DFT results

Task: estimate the PBEsol on r2SCAN+rVV10 geometries result for an unsupported 6-cation-layer ZrO₂ (001) slab cleaved from the tetragonal P42/nmc phase (planes indexed using lattice constants 3.6, 3.6, 5.2 Å, after adsorption of 4 H₂O on each face of the 26 Å² cell) (remark: the same calculation in r2SCAN+rVV10 missed its lab check; the bare film is only metastable; it may have no barrier to the lower form; only metastable).
Answer: energy change from the bare film (per H2O taken up, negative if favorable) -0.948 eV

Q: What does r2SCAN+rVV10 give for a polar o-phase (Pca21) Hf₀.₅Zr₀.₅O₂ (011) film with 8 layers of metal ions and vacuum on both sides (polar along c, Hf and Zr alternating plane by plane, strained biaxially to +1.5%, 1 OH⁻ at the positive end and 1 H⁺ at the negative end of the polarization, per 39 Å² cell) (remark: not checked against measurements; the bare film is only metastable)?
A: The energy change from the bare film (per pair of charges put on the faces, taking up H2O, negative if favorable) is -3.333 eV.